Within BEEF-vdW, orthorhombic HfCrAl4 (Pmma) (remark: doubtful: it includes the strain energy of another functional's geometry) is found to have an E_form of -0.12 eV per atom. Within r2SCAN+D4, the (100) facet of tetragonal LaAgOSe (P4/nmm) (8.2 Å thick film) is found to have a surface energy of 1.01 J m-2. Within PBEsol+DMFT, tetragonal MnFe2PdNi2 (P4/mmm) is found to have a maximum PM-phase persistent d-shell moment of 3.474 Bohr magnetons and a largest instantaneous d-shell moment m_inst of 3.640 Bohr magnetons. Within PBEsol, the (11-20) facet of rhombohedral Pb3SnS3Se (R3m) (8.4 Å thick film) is found to have a surface energy of 0.32 J m-2. Within vdW-DF, the (100) facet of monoclinic ordered Ge0.8Si0.2 (C2/m) (slab thickness 17.2 Å, H-passivated) is found to have an E_vac − E_VBM of 4.58 eV. The (110) facet of tetragonal Y3NbRu4 (P4/mmm) (6.9 Å thick film) was studied in HSE06, where its computed band gap equals 0.00 eV. Within r2SCAN, the (001) facet of orthorhombic ScPdIn2 (Cmcm) (7.3 Å thick film) is found to have a computed band gap of 0.00 eV. A neutral Bi vacancy (site 3 of 3) in Ge4Bi3InTe10 (Pm) (36-atom cell, from the pure elements) was studied in HSE06 (remark: doubtful: it includes the strain energy of another functional's geometry), where its E_f equals 0.79 eV. trigonal ordered LaPtSb0.5P0.5 (P3m1) was studied in r2SCAN, where its length of lattice vector a equals 4.414 Å, its c lattice constant equals 8.368 Å, its theoretical density equals 9.652 g/cm³, its nearest-neighbor distance averaged over all atoms equals 2.777 Å and its minimum interatomic distance equals 2.548 Å. A neutral vacant selenium site (site 7 of 8) in trigonal PtSnTa2Se8 (P3m1) (36-atom host supercell) was studied in r2SCAN+D3(BJ), where its D(E) averaged from about 0.4 eV below to about 0.4 eV above EF equals 0.293 states/eV per atom. Within HSE06, the (010) facet of orthorhombic BaAu2SnS4 (I222) (7.7 Å thick film) is found to have a nearest-neighbor distance averaged over all atoms of 2.440 Å, a slab thickness between the outermost nuclei of 6.860 Å and a minimum interatomic distance of 2.315 Å. Within PBEsol, the (110) facet of tetragonal Nb2VAu (P4/mmm) (4.6 Å thick film) is found to have a vacuum work function of 4.37 eV. The (10-10) facet of trigonal PtCu2 (P-3m1) (6.9 Å thick film) was studied in r2SCAN+D3(BJ)-ATM+SOC, where its vacuum work function equals 4.99 eV. orthorhombic TiMoAl4 (Imma) was studied in PBEsol, where its D(E) averaged from about 0.4 eV below to about 0.4 eV above EF equals 0.601 states/eV per atom, its spin polarisation near the Fermi level equals 1.15 % and its largest atomic spin magnetic moment equals 0.075 Bohr magnetons. A 2D sheet of 2H-WTe2 (3-layer-thick film) was studied in r2SCAN+rVV10, where its cleavage energy equals 0.38 J m-2. YMoN3 (Ama2) was studied in PBEsol (remark: without LO-TO splitting), where its highest Γ-point phonon frequency equals 915 1/cm.